Computed values

Crystal  Space group  Case  Functional  Remark  Lower end of the bond-angle range in the core region [degrees]  Maximum bond angle at the dislocation core [degrees]  min. ΔV_Voronoi/V_bulk at the core [%]  max[(V_Voronoi − V_bulk)/V_bulk] over core atoms [%]
InP  F-43m  perfect screw dislocation, Burgers vector 1/2⟨110⟩, line along ⟨110⟩, core structure: glide set, reconstructed with a double period, dipole array with cores 20 Å apart  r2SCAN  not checked against measurements  90  128  -4.2  11.0